Relaxed structures from a DFT study of Ni at the Σ5 (210)[001] symmetric tilt grain boundary in fcc Al

They can include metastable forms and reference structures, such as a clean host or a free molecule. Learned potentials proposed many of the starting structures, and made any amorphous part.

A periodic cell (Al160Ni), relaxed in r2SCAN with the first 25 atoms held:
161
Lattice="9.9866 4.4662 0 0 8.9323 0 0 0 29.5646" pbc="T T T"
Al 1.997 0.936 0
Al 0 5.402 0
Al 3.995 5.402 0
Al 7.989 5.402 0
Al 5.992 9.868 0
Al 1.997 3.582 1.27
Al 5.992 3.583 1.27
Al 0 8.049 1.27
Al 3.995 8.049 1.27
Al 7.989 8.049 1.27
Al 0 1.785 1.966
Al 1.997 6.252 1.966
Al 5.992 6.252 1.966
Al 3.995 10.718 1.966
Al 7.989 10.718 1.966
Al 0 1.785 27.598
Al 1.997 6.252 27.598
Al 5.992 6.252 27.598
Al 3.995 10.718 27.598
Al 7.989 10.718 27.598
Al 1.997 3.582 28.295
Al 5.992 3.583 28.295
Al 0 8.049 28.295
Al 3.995 8.049 28.295
Al 7.989 8.049 28.295
Al 0 4.486 2.899
Al 3.996 4.486 2.898
Al 7.989 4.487 2.898
Al 1.998 8.953 2.899
Al 5.994 8.954 2.898
Al 1.994 2.667 3.842
Al 3.994 7.132 3.84
Al 7.986 7.131 3.84
Al 5.992 11.598 3.841
Al 9.982 11.598 3.839
Al 1.994 5.361 4.688
Al 5.99 5.358 4.698
Al 9.984 5.361 4.694
Al 3.992 9.826 4.695
Al 7.987 9.824 4.698
Al 3.995 3.571 5.593
Al 7.988 3.571 5.593
Al 1.997 8.037 5.589
Al 5.992 8.037 5.591
Al 9.984 8.038 5.593
Al 1.997 1.771 6.486
Al -0.001 6.238 6.488
Al 3.997 6.236 6.487
Al 7.989 6.238 6.486
Al 5.994 10.703 6.487
Al 1.999 4.45 7.371
Al 5.995 4.449 7.389
Al 0.001 8.914 7.377
Al 3.998 8.911 7.377
Al 7.99 8.915 7.391
Al 4.002 2.657 8.277
Al 1.999 7.119 8.269
Al 6.004 7.13 8.279
Al 9.983 7.125 8.276
Al 7.985 11.596 8.28
Al 4.008 5.327 9.174
Al 7.992 5.328 9.175
Al 2.001 9.788 9.152
Al 6.001 9.794 9.176
Al 9.982 9.793 9.173
Al 2.004 3.549 10.03
Al 5.994 3.539 10.095
Al 4.01 7.999 10.058
Al 8.003 8.006 10.094
Al 9.985 12.466 10.056
Al 0 1.76 10.924
Al 2.003 6.225 10.912
Al 6.009 6.244 10.936
Al 4.005 10.693 10.924
Al 7.987 10.709 10.937
Al 2.001 8.873 11.818
Al 0.004 4.421 11.883
Al 3.998 4.421 11.884
Al 7.977 4.42 11.873
Al 6.013 8.885 11.876
Al 2.002 2.681 12.681
Al 0.016 7.131 12.79
Al 3.987 7.13 12.789
Al 8.016 7.127 12.867
Al 5.972 11.591 12.871
Al 0.016 0.843 13.491
Al 2.003 5.347 13.507
Al 5.988 5.351 13.515
Al 3.992 9.77 13.493
Al 8.009 9.817 13.515
Ni 2.005 1.558 14.794
Al 0.144 3.469 14.789
Al 3.869 3.471 14.788
Al 2.009 7.968 14.783
Al 5.971 8.035 14.79
Al 8.03 12.5 14.789
Al 0.006 0.862 16.084
Al 1.998 5.365 16.068
Al 5.981 5.376 16.06
Al 3.998 9.789 16.086
Al 7.997 9.842 16.061
Al 5.972 2.684 16.713
Al 8.018 7.15 16.713
Al 3.989 7.149 16.793
Al 0.017 7.15 16.793
Al 2 2.702 16.896
Al 0.003 4.445 17.695
Al 3.997 4.444 17.697
Al 7.973 4.445 17.704
Al 6.014 8.91 17.706
Al 2.001 8.898 17.752
Al 6.003 6.264 18.639
Al 7.982 10.731 18.639
Al 1.999 6.247 18.661
Al 9.983 6.247 18.651
Al 4.003 10.714 18.652
Al 2 3.568 19.547
Al 5.989 3.558 19.483
Al 4.006 8.018 19.518
Al 7.998 8.023 19.484
Al 9.982 12.486 19.519
Al 4.007 5.343 20.398
Al 7.99 5.344 20.397
Al 2.002 9.802 20.417
Al 5.999 9.811 20.398
Al 9.981 9.811 20.399
Al 4 2.67 21.296
Al 2 7.132 21.302
Al 6.002 7.143 21.292
Al 9.982 7.137 21.296
Al 7.984 11.609 21.292
Al 1.998 4.458 22.201
Al 5.992 4.458 22.183
Al -0.001 8.923 22.195
Al 3.996 8.921 22.195
Al 7.988 8.924 22.181
Al 1.997 1.776 23.086
Al 3.995 6.241 23.083
Al 7.989 6.243 23.085
Al 5.992 10.71 23.085
Al 9.983 10.708 23.082
Al 3.992 3.573 23.978
Al 7.986 3.575 23.978
Al 1.995 8.039 23.982
Al 5.989 8.04 23.98
Al 9.982 8.04 23.978
Al 1.995 5.361 24.877
Al 5.989 5.357 24.868
Al 9.985 5.361 24.873
Al 3.992 9.826 24.872
Al 7.986 9.823 24.869
Al 1.998 2.664 25.728
Al 3.996 7.129 25.729
Al 7.988 7.129 25.727
Al 5.992 11.594 25.728
Al 9.985 11.596 25.73
Al 3.994 4.483 26.666
Al 7.987 4.483 26.666
Al 1.996 8.95 26.664
Al 5.992 8.95 26.666
Al 9.985 8.949 26.666

A periodic cell (Al159Ni), relaxed in r2SCAN with the first 25 atoms held:
160
Lattice="9.9866 4.4662 0 0 8.9323 0 0 0 29.5646" pbc="T T T"
Al 1.997 0.936 0
Al 0 5.402 0
Al 3.995 5.402 0
Al 7.989 5.402 0
Al 5.992 9.868 0
Al 1.997 3.582 1.27
Al 5.992 3.583 1.27
Al 0 8.049 1.27
Al 3.995 8.049 1.27
Al 7.989 8.049 1.27
Al 0 1.785 1.966
Al 1.997 6.252 1.966
Al 5.992 6.252 1.966
Al 3.995 10.718 1.966
Al 7.989 10.718 1.966
Al 0 1.785 27.598
Al 1.997 6.252 27.598
Al 5.992 6.252 27.598
Al 3.995 10.718 27.598
Al 7.989 10.718 27.598
Al 1.997 3.582 28.295
Al 5.992 3.583 28.295
Al 0 8.049 28.295
Al 3.995 8.049 28.295
Al 7.989 8.049 28.295
Al 0.001 4.466 2.915
Al 3.996 4.468 2.915
Al 7.991 4.469 2.913
Al 1.997 8.935 2.916
Al 5.996 8.931 2.918
Al 1.994 2.634 3.859
Al -0.001 7.102 3.853
Al 3.991 7.101 3.854
Al 7.994 7.102 3.859
Al 5.995 11.57 3.854
Al 0.001 0.853 4.715
Al 1.996 5.316 4.717
Al 5.994 5.321 4.713
Al 3.994 9.787 4.71
Al 7.994 9.782 4.715
Al 0.005 3.511 5.627
Al 3.999 3.525 5.619
Al 1.996 7.985 5.617
Al 5.993 7.986 5.619
Al 7.995 12.452 5.617
Al 1.999 1.707 6.525
Al 0.003 6.164 6.514
Al 3.999 6.178 6.514
Al 7.996 6.173 6.524
Al 5.998 10.645 6.516
Al 2.002 4.367 7.43
Al 6.008 4.383 7.419
Al 0.004 8.837 7.418
Al 3.992 8.848 7.419
Al 7.995 8.833 7.431
Al 0.01 2.564 8.343
Al 3.998 2.581 8.317
Al 2.001 7.035 8.309
Al 6.005 7.045 8.314
Al 8.001 11.504 8.311
Al 0.009 5.213 9.217
Al 4.007 5.239 9.205
Al 5.998 9.708 9.207
Al 8.034 5.232 9.255
Al 1.97 9.701 9.256
Al 6.025 3.441 10.102
Al 0.01 7.875 10.103
Al 3.983 7.907 10.105
Al 1.991 3.414 10.168
Al 8.017 7.88 10.168
Al 1.993 6.117 10.98
Al 6.016 6.139 10.951
Al 3.994 10.603 10.954
Al 8.014 10.586 10.979
Al 0.011 1.621 11.168
Al 4.014 4.278 11.867
Al 8.038 4.319 11.946
Al 5.995 8.745 11.867
Al 1.974 8.781 11.95
Al 0.013 4.214 11.957
Al 0.015 6.922 12.85
Al 3.957 7.051 12.862
Al 6.05 11.518 12.864
Ni 0.014 0.351 13.414
Al 1.642 2.249 13.547
Al 2.054 5.081 13.488
Al 5.971 5.293 13.475
Al 8.366 6.713 13.539
Al 7.954 9.55 13.487
Al 4.041 9.759 13.474
Al 8.063 3.721 14.739
Al 1.947 8.179 14.741
Al 4.048 3.571 14.757
Al 5.962 8.039 14.761
Al 0.008 3.992 14.986
Al 0.005 1.151 15.708
Al 5.982 5.486 16.011
Al 2.027 5.619 15.996
Al 4.005 9.951 16.011
Al 7.968 10.083 15.998
Al 5.977 2.838 16.747
Al 2 2.854 16.65
Al 0.008 7.346 16.727
Al 4.018 7.305 16.746
Al 8.001 7.319 16.656
Al 8.03 4.625 17.589
Al 1.966 9.093 17.593
Al 0.004 4.644 17.677
Al 3.981 4.59 17.654
Al 6.015 9.059 17.653
Al 0.003 1.942 18.499
Al 3.99 1.929 18.581
Al 1.998 6.417 18.602
Al 6.003 6.395 18.583
Al 7.995 10.884 18.602
Al 1.994 3.693 19.438
Al 0.004 8.182 19.441
Al 3.994 8.172 19.448
Al 7.999 8.161 19.438
Al 6.002 3.705 19.451
Al 1.995 1.004 20.329
Al 3.999 5.47 20.345
Al 8.001 5.469 20.329
Al 5.997 9.938 20.349
Al 0.004 5.476 20.364
Al 0.001 2.777 21.223
Al 4 2.783 21.242
Al 1.998 7.259 21.249
Al 5.99 7.253 21.243
Al 7.994 11.723 21.251
Al 0.001 0.091 22.142
Al 1.998 4.552 22.144
Al 5.997 4.558 22.148
Al 3.993 9.024 22.146
Al 7.99 9.017 22.141
Al 1.995 1.859 23.038
Al 3.993 6.325 23.046
Al 7.991 6.327 23.039
Al 5.994 10.79 23.045
Al 9.985 10.793 23.046
Al 3.992 3.64 23.946
Al 7.987 3.641 23.95
Al 1.994 8.107 23.949
Al 5.988 8.106 23.947
Al 9.982 8.106 23.942
Al 1.993 5.41 24.848
Al 5.991 5.412 24.845
Al 9.983 5.412 24.844
Al 3.993 9.878 24.846
Al 7.987 9.877 24.847
Al 1.995 2.703 25.707
Al 5.994 2.701 25.711
Al -0.001 7.169 25.712
Al 3.995 7.168 25.711
Al 7.991 7.17 25.708
Al 0 4.503 26.651
Al 3.994 4.504 26.653
Al 7.989 4.504 26.651
Al 1.997 8.97 26.65
Al 5.989 8.969 26.651

A periodic cell (Al160Ni), relaxed in r2SCAN with the first 25 atoms held:
161
Lattice="9.9866 4.4662 0 0 8.9323 0 0 0 29.5646" pbc="T T T"
Al 1.997 0.936 0
Al 0 5.402 0
Al 3.995 5.402 0
Al 7.989 5.402 0
Al 5.992 9.868 0
Al 1.997 3.582 1.27
Al 5.992 3.583 1.27
Al 0 8.049 1.27
Al 3.995 8.049 1.27
Al 7.989 8.049 1.27
Al 0 1.785 1.966
Al 1.997 6.252 1.966
Al 5.992 6.252 1.966
Al 3.995 10.718 1.966
Al 7.989 10.718 1.966
Al 0 1.785 27.598
Al 1.997 6.252 27.598
Al 5.992 6.252 27.598
Al 3.995 10.718 27.598
Al 7.989 10.718 27.598
Al 1.997 3.582 28.295
Al 5.992 3.583 28.295
Al 0 8.049 28.295
Al 3.995 8.049 28.295
Al 7.989 8.049 28.295
Al 0.001 4.484 2.894
Al 3.995 4.483 2.893
Al 7.991 4.484 2.895
Al 1.999 8.948 2.893
Al 5.992 8.948 2.894
Al 1.997 2.66 3.833
Al 3.997 7.123 3.835
Al 7.989 7.128 3.831
Al 5.992 11.592 3.832
Al 9.984 11.591 3.835
Al 1.996 5.353 4.679
Al 5.99 5.354 4.689
Al 9.984 5.351 4.681
Al 3.996 9.815 4.68
Al 7.988 9.818 4.691
Al 0 3.566 5.579
Al 3.996 3.566 5.578
Al 1.998 8.023 5.577
Al 6.001 8.033 5.585
Al 7.985 12.498 5.588
Al 2.001 1.754 6.458
Al 4.005 6.225 6.487
Al 7.991 6.231 6.475
Al 6 10.698 6.477
Al 9.981 10.692 6.492
Al 2.001 4.449 7.353
Al 5.989 4.442 7.389
Al 4.01 8.898 7.358
Al 8.003 8.908 7.39
Al 9.984 13.367 7.359
Al 4.009 2.649 8.237
Al 0 2.65 8.239
Al 2.004 7.109 8.247
Al 6.013 7.134 8.282
Al 7.985 11.6 8.284
Al 2.005 9.778 9.117
Al 0.005 5.311 9.208
Al 4.004 5.309 9.206
Al 7.969 5.332 9.161
Al 6.032 9.8 9.161
Al 2.006 3.542 9.974
Al 0.005 8.003 10.038
Al 4.011 8 10.037
Al 5.985 3.573 10.111
Al 8.02 8.04 10.113
Al 9.96 6.219 10.826
Al 4.044 10.681 10.829
Al 2.007 6.214 10.892
Al 5.957 6.26 10.941
Al 8.046 10.728 10.944
Al 2.006 8.805 11.785
Al 8.002 4.504 11.902
Al 5.994 8.964 11.899
Ni 2.011 2.285 12.042
Al 0.223 4.266 12.054
Al 3.781 4.267 12.058
Al 7.963 7.139 12.769
Al 4.09 7.294 12.849
Al 6.036 11.605 12.761
Al 9.897 11.771 12.855
Al 0.237 1.158 13.443
Al 3.785 10.074 13.442
Al 5.95 5.364 13.506
Al 1.996 5.844 13.536
Al 8.049 9.825 13.505
Al 2.011 3.271 14.16
Al 6.104 7.957 14.826
Al 7.884 12.422 14.831
Al 4.493 3.479 14.945
Al 2.003 8.174 14.865
Al 9.521 7.954 14.957
Al 9.907 5.331 16.014
Al 4.059 9.804 16.02
Al 1.989 5.325 16.071
Al 6.046 5.389 16.099
Al 7.93 9.852 16.099
Al 1.996 2.669 16.823
Al 3.999 7.146 16.765
Al 9.983 11.611 16.763
Al 7.945 7.136 16.933
Al 6.039 11.6 16.94
Al 4.002 4.458 17.72
Al 1.995 8.919 17.682
Al 9.977 8.931 17.723
Al 8.001 4.445 17.753
Al 5.979 8.912 17.752
Al 0.013 1.792 18.644
Al 3.982 1.794 18.644
Al 1.997 6.276 18.643
Al 5.961 6.254 18.691
Al 8.02 10.721 18.691
Al 1.998 3.577 19.525
Al 0.017 8.041 19.513
Al 3.981 8.04 19.511
Al 5.986 3.574 19.555
Al 7.997 8.037 19.553
Al 0.012 5.358 20.421
Al 3.987 5.356 20.418
Al 7.994 5.352 20.418
Al 2.001 9.826 20.401
Al 5.993 9.821 20.42
Al 0.005 2.681 21.307
Al 3.992 2.682 21.306
Al 2 7.155 21.3
Al 5.986 7.154 21.316
Al 7.997 11.619 21.317
Al 0.004 0.003 22.196
Al 1.998 4.467 22.2
Al 5.992 4.471 22.21
Al 3.99 8.935 22.197
Al 7.992 8.937 22.209
Al 1.995 1.784 23.089
Al 0 6.252 23.091
Al 3.99 6.253 23.093
Al 7.99 6.253 23.094
Al 5.991 10.72 23.097
Al 3.99 3.581 23.985
Al 7.988 3.582 23.989
Al 1.995 8.046 23.985
Al 5.988 8.049 23.991
Al 9.985 8.047 23.985
Al 1.995 5.364 24.879
Al 5.988 5.366 24.88
Al 9.985 5.365 24.876
Al 3.991 9.83 24.879
Al 7.989 9.831 24.881
Al 1.995 2.666 25.729
Al 0.002 7.133 25.732
Al 3.993 7.134 25.733
Al 7.989 7.134 25.732
Al 5.992 11.601 25.733
Al -0.001 4.484 26.669
Al 3.993 4.484 26.668
Al 7.987 4.487 26.67
Al 1.996 8.95 26.668
Al 5.99 8.953 26.67

A periodic cell (Al160Ni), relaxed in r2SCAN with the first 25 atoms held:
161
Lattice="9.9866 4.4662 0 0 8.9323 0 0 0 29.5646" pbc="T T T"
Al 1.997 0.936 0
Al 0 5.402 0
Al 3.995 5.402 0
Al 7.989 5.402 0
Al 5.992 9.868 0
Al 1.997 3.582 1.27
Al 5.992 3.583 1.27
Al 0 8.049 1.27
Al 3.995 8.049 1.27
Al 7.989 8.049 1.27
Al 0 1.785 1.966
Al 1.997 6.252 1.966
Al 5.992 6.252 1.966
Al 3.995 10.718 1.966
Al 7.989 10.718 1.966
Al 0 1.785 27.598
Al 1.997 6.252 27.598
Al 5.992 6.252 27.598
Al 3.995 10.718 27.598
Al 7.989 10.718 27.598
Al 1.997 3.582 28.295
Al 5.992 3.583 28.295
Al 0 8.049 28.295
Al 3.995 8.049 28.295
Al 7.989 8.049 28.295
Al 0.002 4.488 2.894
Al 3.994 4.487 2.894
Al 7.992 4.487 2.895
Al 1.999 8.954 2.896
Al 5.992 8.953 2.894
Al 1.997 2.665 3.837
Al -0.001 7.134 3.837
Al 3.994 7.133 3.836
Al 7.988 7.131 3.834
Al 5.989 11.596 3.834
Al 0 0.894 4.691
Al 1.996 5.36 4.685
Al 5.99 5.359 4.685
Al 3.993 9.826 4.689
Al 7.987 9.826 4.687
Al 0.001 3.572 5.581
Al 3.996 3.572 5.581
Al 1.998 8.04 5.586
Al 5.993 8.04 5.582
Al 7.991 12.505 5.583
Al 2.001 1.772 6.482
Al 0 6.241 6.476
Al 4 6.24 6.474
Al 7.989 6.238 6.478
Al 5.998 10.703 6.478
Al 5.996 4.448 7.367
Al 2.001 4.453 7.358
Al 0.005 8.918 7.374
Al 4 8.917 7.374
Al 7.995 8.913 7.37
Al 0.005 2.662 8.263
Al 4.002 2.658 8.263
Al 2.003 7.132 8.263
Al 5.993 7.125 8.264
Al 8 11.589 8.264
Al 0.007 5.33 9.146
Al 4.002 5.33 9.147
Al 7.99 5.323 9.16
Al 2.006 9.792 9.166
Al 6.005 9.788 9.156
Al 6.006 3.538 10.044
Al 2.007 3.551 10.022
Al 7.996 8.003 10.042
Al 0.013 8.004 10.062
Al 4.002 8.001 10.063
Al 2.006 6.221 10.906
Al 6.001 6.231 10.908
Al 9.983 6.226 10.91
Al 4.019 10.688 10.911
Al 7.999 10.698 10.907
Al 4.034 4.435 11.81
Al 9.961 8.901 11.816
Al 7.997 4.404 11.859
Al 2.006 8.853 11.864
Al 6 8.871 11.858
Al 2.011 2.62 12.608
Al 7.982 7.103 12.747
Al 6.013 11.567 12.748
Al 4.019 7.107 12.801
Al 9.977 11.577 12.803
Al 0.02 0.853 13.511
Al 6.026 5.315 13.503
Al 2.008 5.367 13.474
Al 4.001 9.778 13.511
Al 7.975 9.784 13.502
Ni 1.998 3.42 14.791
Al 4.338 3.438 14.779
Al 2 7.947 14.787
Al 6.011 7.947 14.787
Al 9.647 7.91 14.8
Al 7.985 12.416 14.786
Al 6.006 5.324 16.074
Al 9.982 5.323 16.068
Al 1.986 5.372 16.101
Al 3.975 9.794 16.067
Al 7.956 9.796 16.071
Al 4.006 7.121 16.777
Al 7.968 7.113 16.833
Al 6.001 11.581 16.834
Al 9.966 11.586 16.778
Al 1.991 2.632 16.976
Al 7.982 4.421 17.724
Al 1.991 8.866 17.716
Al 5.985 8.886 17.719
Al 4.02 4.448 17.765
Al 9.947 8.919 17.763
Al 1.993 6.233 18.668
Al 5.984 6.244 18.668
Al 9.967 6.238 18.666
Al 4.003 10.704 18.665
Al 7.985 10.712 18.668
Al 5.992 3.55 19.535
Al 0 8.014 19.515
Al 3.989 8.013 19.514
Al 7.981 8.015 19.533
Al 1.994 3.563 19.556
Al 3.993 5.339 20.424
Al 7.981 5.33 20.414
Al 1.995 9.802 20.408
Al 5.995 9.798 20.415
Al 9.985 9.806 20.426
Al 3.993 2.667 21.309
Al 1.996 7.139 21.308
Al 5.984 7.132 21.308
Al 9.984 7.134 21.309
Al 7.992 11.598 21.308
Al 1.994 4.457 22.215
Al 5.989 4.452 22.203
Al 3.991 8.923 22.197
Al 7.987 8.919 22.202
Al 9.982 13.389 22.198
Al 1.992 1.774 23.091
Al 3.993 6.243 23.097
Al 7.982 6.239 23.094
Al 5.991 10.706 23.094
Al 9.979 10.709 23.098
Al 3.99 3.571 23.99
Al 7.984 3.574 23.989
Al 1.992 8.04 23.985
Al 5.988 8.04 23.989
Al 9.981 8.038 23.992
Al 1.992 5.358 24.882
Al 5.988 5.359 24.882
Al 9.983 5.359 24.876
Al 3.989 9.824 24.876
Al 7.985 9.825 24.88
Al 1.996 2.661 25.731
Al 3.993 7.13 25.733
Al 7.99 7.127 25.734
Al 5.99 11.594 25.734
Al 9.985 11.596 25.731
Al 3.992 4.482 26.669
Al 7.989 4.484 26.67
Al 1.996 8.949 26.667
Al 5.989 8.949 26.668
Al 9.985 8.947 26.67

A periodic cell (Al159Ni), relaxed in r2SCAN with the first 25 atoms held:
160
Lattice="9.9866 4.4662 0 0 8.9323 0 0 0 29.5646" pbc="T T T"
Al 1.997 0.936 0
Al 0 5.402 0
Al 3.995 5.402 0
Al 7.989 5.402 0
Al 5.992 9.868 0
Al 1.997 3.582 1.27
Al 5.992 3.583 1.27
Al 0 8.049 1.27
Al 3.995 8.049 1.27
Al 7.989 8.049 1.27
Al 0 1.785 1.966
Al 1.997 6.252 1.966
Al 5.992 6.252 1.966
Al 3.995 10.718 1.966
Al 7.989 10.718 1.966
Al 0 1.785 27.598
Al 1.997 6.252 27.598
Al 5.992 6.252 27.598
Al 3.995 10.718 27.598
Al 7.989 10.718 27.598
Al 1.997 3.582 28.295
Al 5.992 3.583 28.295
Al 0 8.049 28.295
Al 3.995 8.049 28.295
Al 7.989 8.049 28.295
Al -0.001 4.483 2.906
Al 3.996 4.482 2.906
Al 7.991 4.483 2.905
Al 1.998 8.948 2.906
Al 5.992 8.949 2.905
Al 1.996 2.662 3.844
Al 3.996 7.124 3.848
Al 7.987 7.128 3.845
Al 5.992 11.591 3.845
Al 9.984 11.592 3.848
Al 1.996 5.354 4.697
Al 5.992 5.354 4.709
Al 9.983 5.353 4.699
Al 3.996 9.818 4.698
Al 7.986 9.819 4.71
Al 4.001 3.564 5.602
Al 1.998 8.024 5.599
Al 6 8.034 5.605
Al 9.983 8.032 5.602
Al 7.985 12.499 5.607
Al 1.998 1.761 6.477
Al 4 6.228 6.507
Al 7.988 6.232 6.506
Al 5.999 10.697 6.507
Al 9.982 10.695 6.51
Al 2 4.443 7.383
Al 5.994 4.441 7.422
Al 4.01 8.899 7.389
Al 7.996 8.906 7.423
Al 9.98 13.369 7.389
Al 4.008 2.652 8.29
Al 2.004 7.11 8.293
Al 6.005 7.125 8.311
Al 9.986 7.12 8.29
Al 7.991 11.591 8.311
Al 2.004 9.774 9.112
Al 0.004 5.318 9.217
Al 4 5.319 9.218
Al 7.987 5.323 9.215
Al 6.011 9.791 9.216
Al 2.003 3.542 10.042
Al 6.018 3.543 10.144
Al 0.013 8.007 10.095
Al 3.999 8.005 10.094
Al 7.981 8.007 10.142
Al 0.04 1.769 10.902
Al 3.974 10.697 10.906
Al 2.003 6.234 10.976
Al 5.98 6.249 10.976
Al 8.018 10.716 10.977
Al 2.007 8.925 11.799
Al 0.034 4.31 11.906
Al 3.971 4.313 11.906
Al 8.084 4.444 11.979
Al 5.912 8.908 11.977
Ni 2.009 2.604 12.319
Al 0.084 7.143 12.888
Al 3.919 7.141 12.89
Al 7.977 7.102 12.862
Al 6.015 11.569 12.864
Al 0.278 1.119 13.495
Al 1.999 5.053 13.485
Al 5.955 5.313 13.508
Al 8.038 9.778 13.508
Al 3.741 10.039 13.495
Al 4.019 3.568 14.833
Al 2 8.022 14.811
Al 5.984 7.976 14.784
Al 9.958 8.046 14.837
Al 8.002 12.443 14.786
Al 1.995 5.367 16.016
Al 9.964 5.364 16.024
Al 4.003 9.834 16.028
Al 5.999 5.362 16.057
Al 7.963 9.83 16.056
Al -0.001 7.157 16.732
Al 3.991 7.158 16.734
Al 1.996 2.694 16.769
Al 6 2.697 16.767
Al 7.975 7.162 16.764
Al 3.991 4.466 17.689
Al 7.989 4.461 17.688
Al 1.992 8.927 17.675
Al 5.984 8.928 17.687
Al 9.985 8.935 17.687
Al 3.992 1.81 18.617
Al 1.996 6.275 18.613
Al 5.986 6.276 18.626
Al 9.985 6.275 18.615
Al 7.989 10.744 18.626
Al 1.998 3.579 19.485
Al 5.99 3.579 19.485
Al 0.002 8.046 19.477
Al 3.992 8.046 19.477
Al 7.991 8.045 19.484
Al 1.997 0.897 20.375
Al 0.003 5.366 20.378
Al 3.993 5.364 20.377
Al 7.988 5.363 20.377
Al 5.994 9.829 20.377
Al 0 2.691 21.273
Al 3.993 2.691 21.274
Al 1.996 7.159 21.271
Al 5.989 7.159 21.274
Al 7.988 11.625 21.276
Al 1.995 4.475 22.174
Al 5.99 4.475 22.173
Al 9.985 4.474 22.168
Al 3.992 8.941 22.171
Al 7.989 8.942 22.172
Al 1.995 1.791 23.068
Al 3.991 6.258 23.067
Al 7.989 6.257 23.068
Al 5.991 10.723 23.07
Al 9.984 10.725 23.068
Al 3.991 3.587 23.966
Al 7.986 3.585 23.966
Al 1.994 8.052 23.965
Al 5.988 8.052 23.966
Al 9.982 8.051 23.966
Al 1.993 5.369 24.861
Al 5.99 5.369 24.861
Al 9.983 5.37 24.861
Al 3.991 9.835 24.862
Al 7.986 9.835 24.862
Al 1.997 2.67 25.721
Al 0 7.137 25.719
Al 3.993 7.137 25.719
Al 7.989 7.136 25.721
Al 5.992 11.603 25.721
Al 3.994 4.486 26.658
Al 7.989 4.487 26.658
Al 1.997 8.952 26.658
Al 5.991 8.953 26.66
Al 9.986 8.952 26.658

A periodic cell (Al159Ni), relaxed in r2SCAN with the first 25 atoms held:
160
Lattice="9.9866 4.4662 0 0 8.9323 0 0 0 29.5646" pbc="T T T"
Al 1.997 0.936 0
Al 0 5.402 0
Al 3.995 5.402 0
Al 7.989 5.402 0
Al 5.992 9.868 0
Al 1.997 3.582 1.27
Al 5.992 3.583 1.27
Al 0 8.049 1.27
Al 3.995 8.049 1.27
Al 7.989 8.049 1.27
Al 0 1.785 1.966
Al 1.997 6.252 1.966
Al 5.992 6.252 1.966
Al 3.995 10.718 1.966
Al 7.989 10.718 1.966
Al 0 1.785 27.598
Al 1.997 6.252 27.598
Al 5.992 6.252 27.598
Al 3.995 10.718 27.598
Al 7.989 10.718 27.598
Al 1.997 3.582 28.295
Al 5.992 3.583 28.295
Al 0 8.049 28.295
Al 3.995 8.049 28.295
Al 7.989 8.049 28.295
Al 0.001 4.482 2.911
Al 3.998 4.487 2.906
Al 7.991 4.487 2.907
Al 1.998 8.952 2.908
Al 5.992 8.951 2.907
Al 3.994 7.135 3.847
Al 5.99 11.602 3.848
Al 9.985 11.596 3.846
Al 1.999 2.664 3.853
Al 7.986 7.132 3.854
Al 1.999 5.36 4.71
Al 5.992 5.366 4.705
Al 9.984 5.362 4.703
Al 3.995 9.83 4.708
Al 7.984 9.825 4.709
Al 0.002 3.568 5.617
Al 3.996 3.573 5.613
Al 7.988 3.575 5.605
Al 2 8.04 5.604
Al 5.996 8.037 5.614
Al 1.992 1.772 6.522
Al 0.001 6.242 6.499
Al 3.994 6.241 6.503
Al 8.002 6.239 6.525
Al 5.997 10.704 6.507
Al 1.991 4.445 7.416
Al 6.003 4.452 7.408
Al 0.003 8.915 7.381
Al 3.991 8.921 7.405
Al 8.001 8.911 7.415
Al 3.992 2.662 8.305
Al 6.008 7.123 8.305
Al 1.992 7.154 8.302
Al 8.005 11.622 8.304
Al 0.007 2.647 8.364
Al 1.951 0.898 9.235
Al 3.985 5.328 9.188
Al 0.004 5.362 9.177
Al 8.052 5.361 9.231
Al 6.013 9.797 9.19
Al 1.962 3.506 10.098
Al 6.016 3.56 10.085
Al 3.986 8.026 10.086
Al 8.038 7.968 10.107
Al 0.01 8.094 10.117
Ni 0.014 1.801 10.895
Al 1.982 6.245 10.935
Al 5.969 6.247 10.925
Al 4.033 10.715 10.926
Al 8.02 10.707 10.937
Al 0.002 4.336 11.835
Al 1.983 8.935 11.845
Al 3.989 4.414 11.875
Al 8.015 4.464 11.852
Al 6.006 8.88 11.874
Al 8.019 7.104 12.747
Al 1.97 2.638 12.751
Al 0.005 7.123 12.813
Al 3.98 7.125 12.81
Al 6.014 11.59 12.818
Al 0.006 0.909 13.403
Al 1.971 5.293 13.488
Al 6.005 5.342 13.484
Al 3.989 9.812 13.484
Al 8.025 9.765 13.49
Al 1.999 7.992 14.748
Al 7.999 12.455 14.747
Al 0.008 3.511 14.772
Al 3.995 3.518 14.766
Al 6.006 7.982 14.766
Al 1.993 5.338 16.033
Al 5.99 5.339 16.03
Al 9.982 5.349 15.986
Al 3.986 9.806 16.029
Al 7.984 9.804 16.033
Al 1.996 2.672 16.738
Al 3.993 7.138 16.731
Al 7.991 7.138 16.74
Al 5.994 11.603 16.728
Al 9.985 11.611 16.719
Al 3.993 4.44 17.674
Al 7.994 4.441 17.661
Al 1.989 8.909 17.661
Al 5.991 8.908 17.672
Al 9.985 8.909 17.671
Al 3.995 1.791 18.606
Al 1.995 6.261 18.607
Al 5.99 6.257 18.607
Al 9.985 6.254 18.599
Al 7.989 10.727 18.607
Al 1.998 3.561 19.469
Al 5.995 3.562 19.467
Al 0 8.028 19.466
Al 3.995 8.028 19.467
Al 7.991 8.027 19.472
Al 0.001 5.347 20.364
Al 3.995 5.347 20.366
Al 7.991 5.346 20.364
Al 1.999 9.811 20.363
Al 5.995 9.815 20.367
Al 3.994 2.676 21.264
Al 1.996 7.145 21.262
Al 5.991 7.143 21.262
Al 9.985 7.141 21.261
Al 7.99 11.609 21.263
Al 1.995 4.46 22.162
Al 5.994 4.462 22.161
Al 3.994 8.929 22.161
Al 7.988 8.926 22.164
Al 9.985 13.393 22.162
Al 1.996 1.78 23.06
Al 3.993 6.247 23.06
Al 7.988 6.246 23.061
Al 5.991 10.713 23.061
Al 9.985 10.712 23.061
Al 3.991 3.575 23.958
Al 7.986 3.576 23.959
Al 1.994 8.043 23.958
Al 5.988 8.042 23.96
Al 9.983 8.042 23.961
Al 1.994 5.362 24.856
Al 5.989 5.362 24.856
Al 9.984 5.362 24.855
Al 3.992 9.828 24.856
Al 7.986 9.828 24.858
Al 1.998 2.665 25.717
Al 0 7.131 25.716
Al 3.994 7.132 25.717
Al 7.988 7.13 25.718
Al 5.992 11.598 25.717
Al -0.001 4.483 26.655
Al 3.993 4.483 26.656
Al 7.988 4.483 26.654
Al 5.991 8.948 26.655
Al 1.998 8.951 26.654
